Crystal; Space group; Theory; Remark; Result
GaAlPSb; P2221; PBEsol+D3(BJ)+SOC; doubtful: the gap is so narrow that the bands may be inverted; harmonic mean of the directional hole effective masses 0.157 m0
Tl2SnPbS3; Cm, monoclinic; r²SCAN; -; "harmonic mean of the directional hole effective masses 0.237 m0; highest zone-center phonon frequency of the computed cell 260.4 1/cm; energy of mixing ΔE_mix (reference states: Tl2Pb2S3 and Tl2Sn2S3, both in space group C2/m) 0.709 meV/atom"
Ca2AuO2Cl; R-3m, rhombohedral; v2-sregTM; doubtful; harmonic mean of the directional hole effective masses 7.341 m0
K2SnH6; P-3m1, trigonal; r²SCAN; -; harmonic mean of the directional hole effective masses 0.792 m0
Ba2LuO3Br; P4/nmm, tetragonal; GAM; doubtful; harmonic mean of the directional hole effective masses 1.375 m0
Na2LiInBr2Cl4; P1, triclinic; TASK; doubtful; harmonic mean of the directional hole effective masses 5.509 m0
RbMg4P2Sb; P4/mmm, tetragonal; r²SCAN; -; harmonic mean of the directional hole effective masses 1.038 m0
SrCaMgN6C6O6; R3, rhombohedral; optB88-vdW; -; harmonic mean of the directional hole effective masses 2.776 m0
KCd2InSe2S2; Fmm2, orthorhombic; r2SCAN+D3(BJ); -; harmonic mean of the directional hole effective masses 0.549 m0
La2Mn2O3Te2; Immm, orthorhombic; TASK; doubtful; harmonic mean of the directional hole effective masses 1.062 m0
lithium potassium sulphate; F-43m, cubic; PBEsol; doubtful; harmonic mean of the directional hole effective masses 2.563 m0
Sr2SF2; P-3m1, trigonal; WC; doubtful; harmonic mean of the directional hole effective masses 1.488 m0
Sr2H4Se3S; Cm, monoclinic; r2SCAN+D3(BJ); -; "harmonic mean of the directional hole effective masses 0.770 m0; highest zone-center phonon frequency of the computed cell 2671 1/cm; energy of mixing ΔE_mix (reference states: SrH2S2 and SrH2Se2, both in space group P-3m1) 1.257 meV/atom"
Cd2Zn2SeTe3; P-4m2; BEEF-vdW; -; harmonic mean of the directional hole effective masses 0.149 m0
LuMgPO; R-3m, rhombohedral; PBEsol+D3(BJ); -; harmonic mean of the directional hole effective masses 0.590 m0
ordered PbS0.75Se0.25; C2/m, monoclinic; HLE17; doubtful; harmonic mean of the directional hole effective masses 0.200 m0
Rb2Li2SiO4; C2/m, monoclinic; optB88-vdW; -; harmonic mean of the directional hole effective masses 2.078 m0
Cs2SrSn2Se3S; Cm, monoclinic; r²SCAN; -; "harmonic mean of the directional hole effective masses 0.633 m0; highest zone-center phonon frequency of the computed cell 230.3 1/cm; energy of mixing ΔE_mix (reference states: Cs2SrSn2Se4 and Cs2SrSn2S4, both in space group C2/m) 4.023 meV/atom"
Mg3Be2CdTe6; Cm; optPBE-vdW; -; "harmonic mean of the directional hole effective masses 0.418 m0; energy of mixing ΔE_mix (reference states: Be5CdTe6 and Mg5CdTe6, both in space group P31m) 38.99 meV/atom"
TeAsBr; P3m1, trigonal; r²SCAN; -; harmonic mean of the directional hole effective masses 0.721 m0
Cs2AlCl5; I4mm, tetragonal; AM05; doubtful; harmonic mean of the directional hole effective masses 3.417 m0
Rb2BeO2; Ibam, orthorhombic; PBEsol; -; "harmonic mean of the directional hole effective masses 2.576 m0; polycrystalline shear modulus in the Voigt-Reuss-Hill approximation 13.29 GPa; E_Hill 34.33 GPa; Poisson's ratio (Hill) 0.292; polycrystalline longitudinal sound velocity 3.290 km s⁻¹"
Ca3ZnN2O; P4/mmm, tetragonal; r²SCAN; -; harmonic mean of the directional hole effective masses 0.711 m0
ZrIrSb; F-43m, cubic; PBEsol; -; "harmonic mean of the directional hole effective masses 0.359 m0; polycrystalline shear modulus in the Voigt-Reuss-Hill approximation 74.72 GPa; E_Hill 194.7 GPa; C11 257.9 GPa; C12 117.7 GPa"
BaScCuTe3; P21/m; r²SCAN; -; harmonic mean of the directional hole effective masses 0.472 m0
Cs2Sr2PBi; P4mm, tetragonal; r²SCAN; doubtful; harmonic mean of the directional hole effective masses 0.926 m0
BaSrCaB2O6; Cm, monoclinic; PBEsol; doubtful; harmonic mean of the directional hole effective masses 1.666 m0
Li2ZrGeN2O2; Pmm2; LDA; doubtful; harmonic mean of the directional hole effective masses 0.765 m0
BeCN2; I-4m2; optB86b-vdW; doubtful; harmonic mean of the directional hole effective masses 0.769 m0
CaZn3S2Se2; R3m, rhombohedral; LDA; -; harmonic mean of the directional hole effective masses 0.574 m0
BeZn2SeTeS; Cm; LDA; -; harmonic mean of the directional hole effective masses 0.298 m0
Rb2AuAs; Cmcm, orthorhombic; r2SCAN+rVV10; -; harmonic mean of the directional hole effective masses 1.445 m0